## scandium cobalt silicide (Sc₂Co₂Si) (P-1), neutral Co-site vacancy (V_Co), supercell size: 30 atoms
r2SCAN results
D(E) averaged from about 0.4 eV below to about 0.4 eV above EF: 0.792 states/eV per atom

## AlGa₃InP₃As₂ (C222)
r2SCAN+D3(BJ) results
harmonic average of the effective mass of holes over crystal directions: 0.206 m_0

## ZnPbSe2 (P4/mmm)
RPA@r2SCAN results
energy relative to the composition-weighted average of PbSe and ZnSe in their Fm-3m forms: 188.0 meV atom⁻¹

## Fe3Al2Si3 (P-1), Hf substituting for Fe (12-fold site), 1 in 12
r2SCAN+rVV10 results
substitution energy E_sub: 3.45 eV